Simulation summary

formula	symmetry	functional	result
TaAu5	P-62m	EAM (force field)	elastic modulus C44 16.82 GPa; Poisson's ratio νH in the Hill approximation 0.434; vL (polycrystal) 3.105 km s⁻¹; transverse sound velocity vt of the polycrystalline aggregate 1.058 km s⁻¹; Debye temperature from elastic constants 137.9 K
MoNi3	P63/mmc	SevenNet-0 (machine-learned potential)	elastic modulus C44 49.29 GPa; Poisson's ratio νH in the Hill approximation 0.371; vL (polycrystal) 5.519 km s⁻¹; transverse sound velocity vt of the polycrystalline aggregate 2.498 km s⁻¹; Debye temperature from elastic constants 367.6 K
NiCu2Al	P4/mmm	PET-OMAD-S (machine-learned potential)	elastic modulus C44 94.54 GPa; Poisson's ratio νH in the Hill approximation 0.315
Ge3SeTe2	P3m1	PET-OMat-S (machine-learned potential)	elastic modulus C44 21.26 GPa; Poisson's ratio νH in the Hill approximation 0.259; vL (polycrystal) 3.042 km s⁻¹; transverse sound velocity vt of the polycrystalline aggregate 1.736 km s⁻¹; Debye temperature from elastic constants 191.9 K